Calculated properties

| compound | symmetry | method | minimum optical phonon frequency ω_min at the Γ point (imaginary modes negative) [cm-1] |
|---|---|---|---|
| TaSiP | P4/nmm | HSE06 | 102.8 |